Computed values

interstitial C at the Σ3 (112)[1-10] symmetric tilt grain boundary in fluorite CoSi2 (one solute atom per 1.04 nm²) was studied in PBEsol (remark: not checked against measurements; the fracture surfaces are metastable), where its Rice-Wang change in the work of separation per solute atom (negative if embrittling) (solute at its most stable site on either fracture surface) equals -0.98 eV. Within transition-state theory on r2SCAN+rVV10 with RPBE's prefactor, a Ru adatom on Co(0001) (remark: this method missed its lab check on barriers; only a scale, as the barrier is under 3 kT) is found to have a rate per path of hopping in the easiest direction (25 °C) of 1.5e+11 s⁻¹, a rate per path of hopping in the easiest direction (100 °C) of 2.5e+11 s⁻¹, a rate per path of hopping in the easiest direction (250 °C) of 4.5e+11 s⁻¹ and a rate per path of hopping in the easiest direction (400 °C) of 6.3e+11 s⁻¹. Within ωB97M(2) with measured sublimation enthalpies, the reaction Ru(CH2CHCHCH2)(PhEt)(g) + 8/7 chd(g) → Ru(s) + PhEt(g) + 38/21 C6H6(g) + 15/7 H2(g) (PhEt: ethylbenzene, chd: 1,3-cyclohexadiene) (remark: the same calculation in ωB97M-V missed its lab check) is found to have a reaction enthalpy at 298 K of -1.07 eV. Within r²SCAN, polar orthorhombic (Pca21) Hf0.25Zr0.75O2 with Ce on 3.12% of the cation sites (zero external stress, one special quasi-random Zr24Hf7CeO64 cell, domain-wall-free switching with interchange of the spacer and polar layers) (remark: not checked against measurements) is found to have an energy of the reversed state relative to the start, with the dopants left in place of -1.0 meV per formula unit and a spontaneous polarization (half the charge switched along c) of 50.6 μC/cm². D019 Mg3Sn (relaxed using the r2SCAN functional) was studied in PBEsol, where its product ρλ of resistivity and mean free path (constant mean free path, along a) equals 11.5 ×10⁻¹⁶ Ω m², its product ρλ of resistivity and mean free path (constant mean free path, along c) equals 9.50 ×10⁻¹⁶ Ω m² and its product ρλ of resistivity and mean free path (constant mean free path, from the conductivity's mean over directions) equals 10.7 ×10⁻¹⁶ Ω m². The reaction N-AlCl2* + NH3 → N-AlCl(NH2)* + HCl (co-reactant's ligand exchange; following N-H* + AlCl3 → N-AlCl2* + HCl; the grafted Al is bonded to one N and two NH2 of the surface) on NH2/H-terminated AlN(10-10), with one NH2 per surface Al and one H per surface N (0.93 nm² surface cell) was studied in ωB97M-V//r2SCAN+rVV10 (remark: not checked against measurements), where its adsorption energy before reaction (negative if bound) equals -0.50 eV, its reaction energy (from the separated reactants to the separated products) equals 1.04 eV, its reaction energy (from the separated reactants to the adsorbed products, before desorption) equals -0.03 eV and its desorption energy of the gaseous product equals 1.07 eV. the aqueous conversion of [Co(C4H3O6)(H2O)3]⁻ (octahedral, quartet, ligand bound by 1 alcohol O, 1 alcohol OH and 1 carboxyl O, protonated at coordinated alcohol O) to [Co(C4H4O6)(OH)(H2O)4]⁻ (octahedral, quartet, ligand bound by 1 carboxyl O, protonated at alcohol O ×2) (balanced by liquid water; ligand, in any protonation state: L-tartrate) was studied in r2SCAN-D4/SMD//B3LYP-D4 with no outer waters (remark: not checked against measurements), where its standard Gibbs energy change at 25 °C equals 15.8 kJ/mol. Within PBEsol (partly with r2SCAN force constants) + T-matrix and Boltzmann transport, iron at the gallium position (Fe_Ga) in rhombohedral ZnInGaO4 (space group #160) (ordered structure, charge state +1, 4 unpaired electrons, phonon-carrier scattering neglected, defect concentration 1×10²⁰ cm⁻³, T = 300 K, RTA) (remark: the same calculation in r2SCAN missed its lab check on dopants that give free carriers; the defect's scattering is probably a little low; leaves out scattering by the defect's spin or reorientation; the change in the bonds probably reaches beyond the atoms calculated; the real, disordered material conducts heat much less well) is found to have a phonon frequency (below which 50% of the heat is carried) of 1.6 THz and a phonon mean free path (below which 50% of the heat is carried) of 190 nm. a short-circuited capacitor of tetragonal P4mm PbTiO3(001) with VN(001) electrodes (17 cation planes thick, ending in PbO, rock-salt VN strained to fit the film, abrupt single-domain model) was studied in r2SCAN+rVV10 (remark: not checked against measurements), where its mean out-of-plane polar cation-anion offset in the bulk equals 0.41 Å. CHNH2(ads) → CHNH(ads) + H(ads) on NiSi(010) (Ni/Si termination, b < a < c) was studied in rev-vdW-DF2 (remark: not checked against measurements), where its reaction energy (each species adsorbed separately) equals -0.16 eV. Within HSE06 + Boltzmann transport with a constant relaxation time, hexagonal ZrIrSn (space group #189) (relaxed using the r2SCAN functional) (remark: the same calculation in r2SCAN missed its lab check on Hall coefficients for a constant mean free path; so anisotropic that a polycrystal's value can lie far from the mean; numerically unsure, as it hardly conducts in one direction) is found to have an ordinary weak-field Hall coefficient at 295 K (negative if electron-like) (field along a) of 11.6 ×10⁻¹⁰ m³/C, an ordinary weak-field Hall coefficient at 295 K (negative if electron-like) (field along c) of 68.1 ×10⁻¹⁰ m³/C and an ordinary weak-field Hall coefficient at 295 K (negative if electron-like) (averaged over directions) of 30.5 ×10⁻¹⁰ m³/C. Within RPBE, a Mo adatom on Cu(111) (remark: the same calculation in r2SCAN+rVV10 missed its lab check on metal adatoms) is found to have an adsorption energy from the free atom (negative if bound) of -2.032 eV. Within RPBE//rev-vdW-DF2, the breakup of surface-bound CH2C(O)CHCCH into an adsorbed CH2C(O)CHCC fragment and one hydrogen adatom on the scandium/silicon-terminated (010) face of ScSi (c the shortest axis, b the longest) is found to have an activation barrier from the adsorbed reactant of 1.09 eV. Within HSE06+rVV10 on r2SCAN+rVV10 geometries, single K atom on freestanding monolayer 1H-WS2 with one W and three adjacent S atoms removed from the upper face (remark: the same calculation in r2SCAN+rVV10 missed its lab check) is found to have a binding energy (at its deepest site, against the free atom, positive if bound) of 2.81 eV, an energy relative to the free atom (at the transition state for passing through) of 0.51 eV, an energy relative to an adatom on the pristine sheet (at its deepest site) of -1.41 eV and an energy relative to an adatom on the pristine sheet (at the transition state for passing through) of 1.91 eV. Within harmonic transition-state theory on RPBE//rev-vdW-DF2, the reaction MoCp(CO)2(NO)* → MoCp(CO)(NO)* + CO* on Mo(110) precovered with 1.1 (Cp) per nm² (surface cell area 1.75 nm²) (remark: the barrier may be too high, as the path starts above the reactants' lowest state; may be too fast, as any rise to the separated fragments isn't counted) is found to have a log10 of the reaction probability per collision from the gas (300 °C, if the layer doesn't block it) of 0.0. the gas-phase EI fragmentation PtBr3 + e⁻ → [PtBr2]⁺ + Br + 2e⁻ was studied in B2GP-PLYP-D3(BJ)//ωB97X-D3(BJ) (remark: not checked against measurements; a ground state's spin is unsure), where its thermochemical threshold energy at 0 K equals 11.60 eV.